DFT results

At the an optimally tuned hybrid (PBE-based) level, KCdZn2B2O6F (P-31c) shows a tuned short-range Hartree–Fock exchange fraction of 33.1 % and a spread of the Wannier function used for tuning of 0.93 Å². At the an optimally tuned hybrid (PBE-based) level, BaLaRhTiO6 (P21/m) shows a tuned short-range Hartree–Fock exchange fraction of 15.5 % and a spread of the Wannier function used for tuning of 1.15 Å². According to an optimally tuned hybrid (PBE-based), CsH3SSe (Cm) has a tuned short-range Hartree–Fock exchange fraction of 46.9 % and a spread of the Wannier function used for tuning of 2.95 Å². According to an optimally tuned hybrid (PBE-based), AlSbO3 (R-3) has a tuned short-range Hartree–Fock exchange fraction of 28.3 % and a spread of the Wannier function used for tuning of 0.94 Å². According to an optimally tuned hybrid (PBE-based), orthorhombic TiY2O5 (Pnma) has a tuned short-range Hartree–Fock exchange fraction of 27.3 % and a spread of the Wannier function used for tuning of 1.22 Å². According to an optimally tuned hybrid (PBE-based), GeSi5 (Pbam) has a tuned short-range Hartree–Fock exchange fraction of 23.7 % and a spread of the Wannier function used for tuning of 2.36 Å². At the an optimally tuned hybrid (PBE-based) level, CuNa15Si16O16N16 (P1) shows a tuned short-range Hartree–Fock exchange fraction of 36.8 % and a spread of the Wannier function used for tuning of 0.52 Å². According to an optimally tuned hybrid (PBE-based), indium tin oxide (In2SnO5) (Cmcm) has a tuned short-range Hartree–Fock exchange fraction of 25.9 % and a spread of the Wannier function used for tuning of 0.98 Å². At the an optimally tuned hybrid (PBE-based) level, LiSiSe2 (P-1) shows a tuned short-range Hartree–Fock exchange fraction of 37.5 % and a spread of the Wannier function used for tuning of 2.49 Å². According to an optimally tuned hybrid (PBE-based), Sn11RhInMg5O30 (Cm) has a tuned short-range Hartree–Fock exchange fraction of 21.2 % and a spread of the Wannier function used for tuning of 3.23 Å². At the an optimally tuned hybrid (PBE-based) level, Zn2O2H2 (Pmn2_1) shows a tuned short-range Hartree–Fock exchange fraction of 45.8 % and a spread of the Wannier function used for tuning of 1.65 Å². At the an optimally tuned hybrid (PBE-based) level, HfLu2O4Se (R-3m) shows a tuned short-range Hartree–Fock exchange fraction of 37.1 % and a spread of the Wannier function used for tuning of 2.40 Å². At the an optimally tuned hybrid (PBE-based) level, wurtzite ZnSe (P63mc) shows a tuned short-range Hartree–Fock exchange fraction of 33.2 % and a spread of the Wannier function used for tuning of 3.17 Å². According to an optimally tuned hybrid (PBE-based), AlSr3LiSb2Se2 (P2/m) has a tuned short-range Hartree–Fock exchange fraction of 30.2 % and a spread of the Wannier function used for tuning of 3.94 Å². According to an optimally tuned hybrid (PBE-based), barium palladium oxide (BaPdO3) (P6_3/mmc) has a tuned short-range Hartree–Fock exchange fraction of 20.8 % and a spread of the Wannier function used for tuning of 1.41 Å². According to an optimally tuned hybrid (PBE-based), CaGeF6 (R-3) has a tuned short-range Hartree–Fock exchange fraction of 44.1 % and a spread of the Wannier function used for tuning of 0.86 Å². According to an optimally tuned hybrid (PBE-based), zinc hafnium nitride (ZnHfN2) (P3m1) has a tuned short-range Hartree–Fock exchange fraction of 19.2 % and a spread of the Wannier function used for tuning of 1.80 Å². According to an optimally tuned hybrid (PBE-based), SrAu2O4 (I41/a) has a tuned short-range Hartree–Fock exchange fraction of 20.2 % and a spread of the Wannier function used for tuning of 1.02 Å². According to an optimally tuned hybrid (PBE-based), ordered Mg0.75Zn0.25In2S4 (P2/m) has a tuned short-range Hartree–Fock exchange fraction of 30.3 % and a spread of the Wannier function used for tuning of 1.96 Å². According to an optimally tuned hybrid (PBE-based), Cd2YAsSe2 (P-3m1) has a tuned short-range Hartree–Fock exchange fraction of 24.2 % and a spread of the Wannier function used for tuning of 4.29 Å². According to an optimally tuned hybrid (PBE-based), zinc beryllium oxide (Zn3Be4O7) (P2_1) has a tuned short-range Hartree–Fock exchange fraction of 33.3 % and a spread of the Wannier function used for tuning of 0.93 Å². At the an optimally tuned hybrid (PBE-based) level, SbB4As3O16 (R3) shows a tuned short-range Hartree–Fock exchange fraction of 30.2 % and a spread of the Wannier function used for tuning of 0.87 Å². At the an optimally tuned hybrid (PBE-based) level, GaBe2PN4 (Pc) shows a tuned short-range Hartree–Fock exchange fraction of 27.2 % and a spread of the Wannier function used for tuning of 1.33 Å². At the an optimally tuned hybrid (PBE-based) level, WTe3O12 (P-1) shows a tuned short-range Hartree–Fock exchange fraction of 25.7 % and a spread of the Wannier function used for tuning of 0.83 Å². At the an optimally tuned hybrid (PBE-based) level, RbCs6SiAs7S15 (P-1) shows a tuned short-range Hartree–Fock exchange fraction of 30.1 % and a spread of the Wannier function used for tuning of 2.40 Å². According to an optimally tuned hybrid (PBE-based), Hf3N4 (Pnma) has a tuned short-range Hartree–Fock exchange fraction of 18.3 % and a spread of the Wannier function used for tuning of 1.83 Å². At the an optimally tuned hybrid (PBE-based) level, Ca2As2O7 (P-1) shows a tuned short-range Hartree–Fock exchange fraction of 30.3 % and a spread of the Wannier function used for tuning of 0.92 Å². At the an optimally tuned hybrid (PBE-based) level, ordered InPSe1.5S2.5 (P2_1) shows a tuned short-range Hartree–Fock exchange fraction of 32.3 % and a spread of the Wannier function used for tuning of 2.32 Å². According to an optimally tuned hybrid (PBE-based), Mg2ZrO4 (C2/m) has a tuned short-range Hartree–Fock exchange fraction of 32.2 % and a spread of the Wannier function used for tuning of 0.98 Å². At the an optimally tuned hybrid (PBE-based) level, ordered Mg0.5Zn0.5Al2O4 (R3m) shows a tuned short-range Hartree–Fock exchange fraction of 33.8 % and a spread of the Wannier function used for tuning of 0.82 Å². According to an optimally tuned hybrid (PBE-based), ordered RbCd0.5Zn0.5HTe (P2_1/m) has a tuned short-range Hartree–Fock exchange fraction of 34.9 % and a spread of the Wannier function used for tuning of 3.32 Å². According to an optimally tuned hybrid (PBE-based), SeO2 (Pmc21) has a tuned short-range Hartree–Fock exchange fraction of 25.8 % and a spread of the Wannier function used for tuning of 1.07 Å².